We ran DFT (r2SCAN) on an O atom (neighbours Zn at 1.89 Å (which has 4 O), In at 2.07 Å (5 O), In at 2.14 Å (5 O), In at 2.34 Å (4 O); 2.79 Å from the defect) at an O vacancy (charge 0; the missing O was bonded to 3 In; nearest metals In at 1.5 Å, In at 1.9 Å, In at 2.7 Å, In at 2.8 Å and Zn at 2.9 Å) in non-crystalline In-Zn oxide of metal composition In:Zn = 5:1 (remark: not checked against measurements; a learned potential made the glass; with the core hole its sign may differ) and found that its O 1s BE shift (initial state only) vs. mean O BE of the defect-free film is 0.30 eV and its O 1s BE shift (initial state only, same atom, defective minus pristine) is 0.98 eV.
We ran BEEF-vdW on rev-vdW-DF2 geometries on an ordered monolayer of the alcohol C10H5F17O (R-OH → RO* + ½ H2, R = 1H,1H,2H,2H-perfluorodecyl) on bare Ag(111) (2.78 molecules per nm², 1 per cell) (remark: not checked against measurements) and found that its monolayer formation energy per molecule from the uncoated substrate and the vapor (negative values favorable) is -0.40 eV and its bare-surface work function Φ<sub>0</sub> is 4.65 eV.
When the oxygen vacancy with an added nitrogen atom near the interface of monoclinic HfO<sub>2</sub>(001) deposited on amorphous SiO<sub>2</sub> (1.5 Å into the monoclinic HfO2 from interface 1) is calculated with DFT (r2SCAN) (remark: one site in one model; the same calculation in HSE06 missed its lab check), the (+2/0) charge transition level above the VBM of monoclinic HfO<sub>2</sub> is 1.18 eV and the (0/-1) charge transition level above the VBM of monoclinic HfO<sub>2</sub> is 1.45 eV.
We ran ωB97M-V/SMD//B3LYP-D4 on the silicon nitride wet-etch step in which water, aided by H<sub>3</sub>PO<sub>4</sub>, cleaves the Si-N bond of the model cluster SiF<sub>3</sub>-NHSi(NH<sub>2</sub>)<sub>3</sub> in aqueous solution (3 further explicit waters, etchant at 1 mol/L, associative path) (remark: this method missed its lab check) and found that its electronic energy ΔE of the prereaction complex referenced to the free reactants is -79.0 kJ/mol, its electronic energy of the Si–O bond-forming first transition state with respect to the separated reactants is -56.7 kJ/mol, its E<sub>el</sub>(INT1, adduct) − E<sub>el</sub>(separated reactants) is -77.7 kJ/mol, its electronic energy change from the isolated reactants to transition state 2 (hydrogen transfer) is -66.2 kJ/mol, its electronic energy of the second reaction intermediate (adduct) measured from the reactants at infinite separation is -120.1 kJ/mol and its relative electronic energy of TS3 (H transfer, separated reactants set to zero) is -92.8 kJ/mol.
When the reaction RhCl(CO)2* → RhCl(CO)* + CO* on Rh(211) precovered with 7.5 NH per nm² (1.07 nm² cell) is calculated with harmonic transition-state theory on r2SCAN+rVV10//rev-vdW-DF2 (remark: the same calculation in rev-vdW-DF2 missed its lab check on clean surfaces' barriers; the layer rearranges into a higher form than its reference, and a lower one may exist; the slab's lower magnetic state isn't used; may be too fast, as any rise to the separated fragments isn't counted), the log₁₀ of the reaction probability per gas-surface collision at 300 °C, without blocking by the layer is 0.0.
We ran rev-vdW-DF2//r2SCAN+rVV10 on the reaction O-AlMe2* + AcOH → O-AlMe(OAc)* + CH4 (co-reactant's ligand exchange; following O-H* + AlMe3 → O-AlMe2* + CH4; the grafted Al is bonded to one O and one OH of the surface) on α-cristobalite SiO<sub>2</sub>(101) at a hydroxyl coverage of 4.9 nm⁻² (one OH per silanol Si) (1.63 nm² cell) (remark: r2SCAN+rVV10 missed its lab check on barriers) and found that its transition-state energy above the adsorbed reactants is 0.33 eV, its E<sub>TS</sub> relative to the separated reactants is -0.59 eV and its reverse activation energy relative to the adsorbed products is 1.51 eV.
When the reaction Ta(NH3)Cp(CO)* → Ta(NH2)Cp(CO)* + H* on N-terminated ε-TaN(10-11) is calculated with harmonic transition-state theory on optB88-vdW//rev-vdW-DF2 (remark: the same calculation in rev-vdW-DF2 missed its lab check on barriers; the barrier may be too low, as DFT didn't follow the whole path), the log10 of the forward rate constant in s⁻¹ at 200 °C is 4.0, the log10 of the forward rate constant in s⁻¹ at 300 °C is 5.5, the log10 of the forward rate constant in s⁻¹ at 400 °C is 6.7 and the log10 of the reverse rate coefficient in s⁻¹ per surface site at 300 °C, for unit coverages of the reacting species is -8.9.
We ran PBEsol (partly with r2SCAN force constants) + T-matrix and Boltzmann transport on Cu on Ga's site in alpha-Ga2O3 (space group R-3c) (neutral, 2 unpaired electrons, 1e20 defects/cm³) (remark: the same calculation in r2SCAN missed its lab check; leaves out scattering by the defect's spin or reorientation) and found that its avg. phonon-defect scattering rate (ΔIFC only, f = 1.5 THz) is 0.13 ns⁻¹, its avg. phonon-defect scattering rate (ΔIFC only, f = 2 THz) is 0.45 ns⁻¹, its avg. phonon-defect scattering rate (ΔIFC only, f = 3 THz) is 3.2 ns⁻¹, its avg. phonon-defect scattering rate (ΔIFC only, f = 4 THz) is 13 ns⁻¹, its avg. phonon-defect scattering rate (ΔIFC only, f = 6 THz) is 11 ns⁻¹ and its avg. phonon-defect scattering rate (ΔIFC only, f = 8 THz) is 18 ns⁻¹.